CF2OS in P21/c (-0.75% biaxial strain in the (010) plane) was studied in r2SCAN+rVV10, where its average volume per atom equals 14.6 Å^3/atom.